r²SCAN+rVV10 predicts that a T-phase (P42/nmc) HfO₂ (001) film with 4 layers of metal ions and vacuum on both sides (Miller indices referred to a 3.6 × 3.6 × 5.2 Å cell, clean surface) (remark: not checked against measurements; it may have no barrier to the lower form; only metastable) has an effective coordination number in cation layer 1 (counted from the surface, mean of both faces) of 4.6 and an effective coordination number in cation layer 2 (counted from the surface, mean of both faces) of 5.6.